Calculated properties

## amorphous InGaZnO4 (cooled at 270 K/ps), Ga atom (bonded to 5 O at 1.89 to 2.06 Å), defect-free, quenched sample 2
r2SCAN results
remark: such values missed their lab check; a learned potential made the glass
⁷¹Ga quadrupolar coupling constant C_Q: -20.8 MHz
EFG tensor asymmetry: 0.46

## a-InGaZnO (In:Ga:Zn = 1:3:6), Ga atom (bonded to 4 O; 2.81 Å from the defect) at interstitial H (charge +1; as a hydroxyl; nearest metals Zn at 2.4 Å, Zn at 2.5 Å, Zn at 2.5 Å, Zn at 2.6 Å and Ga at 2.8 Å)
LAK on r²SCAN geometries results
remark: such values missed their lab check; a learned potential made the glass
⁷¹Ga quadrupolar coupling constant C_Q: 20.1 MHz

## In-Ga-O in the amorphous phase (In:Ga at. ratio 1:5), Ga atom (bonded to 4 O at 1.82 to 1.88 Å) (the 2nd highest in coupling of 3 such), defect-free quenched configuration #1
HSE06 on r²SCAN geometries results
remark: such values missed their lab check; a learned potential made the glass
⁷¹Ga quadrupolar coupling constant C_Q: -14.2 MHz

## amorphous Ga2O3, Ga atom (bonded to 4 O; 3.43 Å from the defect) at an O vacancy (charge 0; the missing O was bonded to 4 Ga; nearest metals Ga at 1.5 Å, Ga at 1.8 Å, Ga at 2.3 Å, Ga at 2.3 Å and Ga at 3.4 Å)
r2SCAN results
remark: such values missed their lab check; a learned potential made the glass
⁷¹Ga quadrupolar coupling constant C_Q: -22.6 MHz
EFG tensor asymmetry: 0.69

## In-Ga-O in the amorphous phase (In:Ga at. ratio 1:2), Ga atom (bonded to 5 O; to 6 O without the defect; 3.67 Å from the defect) at an O vacancy (charge +2; the missing O was bonded to 2 In and 1 Ga; nearest metals Ga at 2.1 Å, In at 2.4 Å, In at 2.7 Å, Ga at 3.0 Å and Ga at 3.4 Å)
HSE06 on r²SCAN geometries results
remark: such values missed their lab check; a learned potential made the glass
⁷¹Ga quadrupolar coupling constant C_Q: -23.4 MHz

## a-InGaZnO (In:Ga:Zn = 1:4:1), Ga atom (bonded to 5 O at 1.89 to 2.04 Å), defect-free quenched configuration #2
r2SCAN results
remark: such values missed their lab check; a learned potential made the glass
⁷¹Ga quadrupolar coupling constant C_Q: -10.5 MHz
EFG tensor asymmetry: 0.84

## a-InGaZnO (In:Ga:Zn = 2:2:1), Ga atom (bonded to 5 O; 3.63 Å from the defect) at interstitial H (charge -1; as H on metal; nearest metals Zn at 1.6 Å, In at 2.3 Å, In at 2.6 Å, Ga at 3.4 Å and In at 3.6 Å)
LAK on r²SCAN geometries results
remark: such values missed their lab check; a learned potential made the glass; usually not the lowest form at this charge
⁷¹Ga quadrupolar coupling constant C_Q: -13.0 MHz

## In-Ga-O in the amorphous phase (In:Ga at. ratio 1:1), Ga atom (bonded to 4 O; 3.66 Å from the defect) at an O vacancy holding two H (charge 0; as two H on metals; the missing O was bonded to 1 In and 2 Ga; nearest metals Ga at 1.9 Å, Ga at 2.0 Å, In at 2.2 Å, In at 3.2 Å and Ga at 3.2 Å)
HSE06 on r²SCAN geometries results
remark: such values missed their lab check; a learned potential made the glass
⁷¹Ga quadrupolar coupling constant C_Q: -9.5 MHz

## a-InGaZnO (In:Ga:Zn = 1:3:2), Ga atom (bonded to 4 O; 3.58 Å from the defect) at an O vacancy holding one H (charge +1; as H on metal; the missing O was bonded to 1 In, 1 Ga and 2 Zn; nearest metals Ga at 1.7 Å, Zn at 2.1 Å, Zn at 2.3 Å, In at 2.8 Å and Ga at 3.5 Å)
LAK on r²SCAN geometries results
remark: such values missed their lab check; a learned potential made the glass
⁷¹Ga quadrupolar coupling constant C_Q: 8.5 MHz

## a-InGaZnO (In:Ga:Zn = 2:3:1), Ga atom (bonded to 5 O; 3.90 Å from the defect) at an O vacancy (charge +2; the missing O was bonded to 1 In and 2 Ga; nearest metals In at 2.2 Å, Ga at 2.2 Å, Ga at 2.3 Å, In at 3.4 Å and Zn at 3.4 Å)
HSE06 on r²SCAN geometries results
remark: such values missed their lab check; a learned potential made the glass
⁷¹Ga quadrupolar coupling constant C_Q: 20.3 MHz

## a-InGaZnO (In:Ga:Zn = 2:1:2), Ga atom (bonded to 4 O; 3.19 Å from the defect) at interstitial H (charge -1; as H on metal; nearest metals Ga at 1.6 Å, Ga at 2.1 Å, Zn at 2.9 Å, Ga at 3.2 Å and Ga at 3.2 Å)
LAK on r²SCAN geometries results
remark: such values missed their lab check; a learned potential made the glass; usually not the lowest form at this charge; the sign means little, as η is near 1
⁷¹Ga quadrupolar coupling constant C_Q: 9.6 MHz

## a-InGaZnO (In:Ga:Zn = 3:1:2), Ga atom (neighbours O at 1.83, 1.85 and 1.86 Å; H at 1.60 Å; nearest metal Ga at 3.10 Å; 1.6 Å from the defect) at an O vacancy holding one H (charge +1; as H on metal; the missing O was bonded to 2 In and 1 Ga; nearest metals Ga at 1.8 Å, In at 2.2 Å, In at 2.4 Å, Ga at 3.4 Å and Zn at 3.5 Å)
LAK on r²SCAN geometries results
remark: such values missed their lab check; a learned potential made the glass
⁷¹Ga quadrupolar coupling constant C_Q: 7.5 MHz
EFG tensor asymmetry: 0.49

## In-Ga-O in the amorphous phase (In:Ga at. ratio 2:1), Ga atom (bonded to 6 O at 1.90 to 2.13 Å), defect-free quenched configuration #2
LAK on r²SCAN geometries results
remark: such values missed their lab check; a learned potential made the glass
⁷¹Ga quadrupolar coupling constant C_Q: 8.8 MHz

## Ga-Zn-O in the amorphous phase (Ga:Zn at. ratio 1:2), Ga atom (bonded to 4 O; 2.96 Å from the defect) at an O vacancy holding two H (charge 0; as two H on metals; the missing O was bonded to 1 Ga and 3 Zn; nearest metals Zn at 1.6 Å, Ga at 1.9 Å, Zn at 1.9 Å, Zn at 3.0 Å and Zn at 3.2 Å)
LAK on r²SCAN geometries results
remark: such values missed their lab check; a learned potential made the glass
⁷¹Ga quadrupolar coupling constant C_Q: 18.4 MHz

## a-InGaZnO (In:Ga:Zn = 3:1:1), Ga atom (bonded to 5 O; 3.49 Å from the defect) at an O vacancy holding one H (charge -1; as H on metal; the missing O was bonded to 2 In and 1 Zn; nearest metals In at 1.6 Å, In at 2.1 Å, In at 2.2 Å, Zn at 2.6 Å and Zn at 3.1 Å)
LAK on r²SCAN geometries results
remark: such values missed their lab check; a learned potential made the glass; it may ionize in a larger cell; metals trap two of the electrons, and in HSE06 such forms are almost never as stable as charge +1; the sign means little, as η is near 1
⁷¹Ga quadrupolar coupling constant C_Q: 22.8 MHz

## a-InGaZnO (In:Ga:Zn = 1:2:1), Ga atom (bonded to 4 O at 1.79 to 1.86 Å), defect-free quenched configuration #4
HSE06 on r²SCAN geometries results
remark: such values missed their lab check; a learned potential made the glass
⁷¹Ga quadrupolar coupling constant C_Q: 16.6 MHz

## a-InGaZnO (In:Ga:Zn = 2:1:1), Ga atom (bonded to 4 O; 2.57 Å from the defect) at an O vacancy (charge +2; the missing O was bonded to 1 In and 2 Ga; nearest metals In at 2.1 Å, Ga at 2.6 Å, Ga at 2.7 Å, Zn at 3.2 Å and In at 3.3 Å)
LAK on r²SCAN geometries results
remark: such values missed their lab check; a learned potential made the glass; the sign means little, as η is near 1
⁷¹Ga quadrupolar coupling constant C_Q: 18.2 MHz

## a-InGaZnO (In:Ga:Zn = 1:1:2), Ga atom (bonded to 4 O; 3.64 Å from the defect) at interstitial H (charge +1; as a hydroxyl; nearest metals In at 2.5 Å, Zn at 2.5 Å, In at 2.7 Å, In at 2.7 Å and Zn at 2.7 Å)
LAK on r²SCAN geometries results
remark: such values missed their lab check; a learned potential made the glass
⁷¹Ga quadrupolar coupling constant C_Q: 17.7 MHz

## amorphous In-Ga-Zn oxide (In:Ga:Zn = 4:1:1), Ga atom (bonded to 4 O; 3.84 Å from the defect) at an O vacancy holding one H (charge +1; as H on metal; the missing O was bonded to 3 In and 1 Zn; nearest metals In at 2.0 Å, In at 2.2 Å, Zn at 2.3 Å, In at 2.4 Å and Zn at 3.2 Å)
HSE06 on r²SCAN geometries results
remark: such values missed their lab check; a learned potential made the glass
⁷¹Ga quadrupolar coupling constant C_Q: -25.1 MHz

## Ga-Zn-O in the amorphous phase (Ga:Zn at. ratio 1:1), Ga atom (bonded to 5 O at 1.85 to 1.97 Å), defect-free quenched configuration #2
LAK on r²SCAN geometries results
remark: such values missed their lab check; a learned potential made the glass
⁷¹Ga quadrupolar coupling constant C_Q: 23.4 MHz